First-principles data

GeSi₅ [P-3m1] / DFT-PBEsol / calculated direct band gap: 0.733 eV
rock-salt CaS [Fm-3m] / DFT (r2SCAN) / calculated direct band gap: 3.607 eV; vs expt.: smallest direct gap = 5.3 eV
Y₂MnVO₆ [P2₁/c] / DFT (r2SCAN) / highest spin moment of any atom: 3.850 Bohr magnetons
AuTe₂I [Pmma] / PBE+D3 (remark: doubtful) / N(E) within ~0.2 eV of EF: 0.169 states/eV per atom
AuInSn [Amm2], ε = +2% along [001], all other strain components zero / DFT (LDA) / calculated energy band gap: 0.00 eV
InB₂N₃ [Fmm2], in the GaB₂N₃ lattice / r2SCAN+rVV10 / average distance from each atom to its closest neighbor: 1.502 Å / average In-site bond length (3 nearest neighbors): 1.963 Å
ordered Mg₀.₂₅Cd₀.₇₅S₀.₅Se₀.₅ [P3m1] / DFT-PBE / conduction-band effective mass: 0.12 m_0
RuBC [P-6m2] / DFT (LDA) / net magnetic moment μ: 0.00 μ_B/atom